Calculated properties

Within LDA (VWN), VCo₃Al₂ (No. 123) (+2.4% [001] uniaxial strain, lateral dimensions fixed) is found to have an average DOS within approximately ±0.2 eV of the Fermi level of 1.075 states/eV per atom, a spin polarisation near the Fermi level of 12.46 % and a largest atomic spin magnetic moment of 0.455 Bohr magnetons.
Within DFT-r2SCAN, Ca₃Cd₂Al (No. 123) (fixed Ca₃Mg₂Al cell) is found to have an average DOS within approximately ±0.2 eV of the Fermi level of 0.556 states/eV per atom, a direction-averaged Drude plasma frequency of 5.700 eV, an ab-plane unscreened plasma frequency of 5.689 eV, a Drude plasma energy ħω_p along the c axis of 5.720 eV, a ⟨ρλ⟩ (orientational average) of 12.79 10⁻¹⁶ Ω m² and a resistivity–mean free path product in the basal plane of 12.65 10⁻¹⁶ Ω m².
Within optB88-vdW, In₃Ge (No. 139) (fixed In₃Sn cell) (remark: doubtful) is found to have an average DOS within approximately ±0.2 eV of the Fermi level of 0.526 states/eV per atom.
Ti₅Ru₃ (No. 123) was studied in DFT-r2SCAN, where its average DOS within approximately ±0.2 eV of the Fermi level equals 0.678 states/eV per atom.